First-principles data

According to DFT-PBEsol, Al8As3PSb4 (C2, no. 5) has a volume per atom of 26 Å³/atom.
At the DFT-r2SCAN level, a neutral Al monovacancy in Zr3PdNiCuAl3 (P-6, no. 174) (27-site supercell, all Δμ = 0 relative to the elemental phases) shows a defect formation enthalpy ΔH_f of 3.2 eV.
At the DFT (LDA) level, CrIrGa2 (1 1 0) (Fm-3m, no. 225) (film thickness 8.5 Å) shows an electron work function of 4.9 eV.
At the DFT-r2SCAN level, BaPtZn (11-20) (P-6m2, no. 187) (film thickness 8.8 Å) shows a specific surface energy of 0.7 J/m².
At the HSE12 level, Sn2HgBi2 (0 0 1) (P-1, no. 2) (film thickness 23.0 Å) shows a calculated electronic band gap of 0.0 eV.
At the PBEsol+DMFT level, Co5BSi2 (I4/mcm) shows a max. long-lived d moment (PM state) of 0.599 Bohr magnetons, a maximum equal-time d-shell moment of 1.456 Bohr magnetons and a mass enhancement m*/m of 1.747.
At the DFT-r2SCAN level, W-site Ti in WRh6Sn (P4/mmm, no. 123) (substituted fraction x = 1/4) shows an a of 3.873 angstrom, a c of 7.766 angstrom, a ⟨d⟩ from the doped site to its 12 NNs of 2.709 angstrom and a change in average atomic volume of -0.142 %.
According to DFT-HSE06, the (101) surface of Ba2Sr2Zn (I4/mmm) (12.1 Å film) (remark: doubtful: it includes the strain energy of another functional's geometry) has a specific surface energy of 0.5 J/m².
At the DFT-r2SCAN level, Ti2V6C4As3P (Cm, no. 8) shows a volume per atom of 12 Å³/atom.
According to r2SCAN+D3(BJ)-ATM, RhAg3Zn4 (1 1 0) (P4/mmm, no. 123) (film thickness 10.8 Å) (remark: doubtful) has a density of states within about 0.2 eV of the Fermi energy of 0.319 states/eV per atom.
According to DFT-PBEsol, Cr8N (P42/mnm, no. 136) has a volume per atom of 11 Å³/atom.
According to DFT-r2SCAN, the (100) surface of Mg2CdSe2Te (Cmc21) (6.5 Å film) has a specific surface energy of 0.5 J/m².
At the DFT-HSE06 level, FrOsF6 (11-20) (R-3, no. 148) (film thickness 12.1 Å) shows a CBM depth below vacuum of 4.9 eV.
According to DFT-HSE06, the (001) surface of VTaO4 (P21/c) (7.5 Å film) has a calculated electronic band gap of 2.3 eV.
According to DFT-PBEsol, Ru3Pt2Ag (0 1 0) (Cm, no. 8) (film thickness 4.1 Å) has an electron work function of 4.7 eV.
According to DFT-r2SCAN, Pb7S2Se3Te2 (P-1, no. 2) has an a of 4.396 angstrom, a unit cell dimension b of 7.640 angstrom and a c of 13.19 angstrom.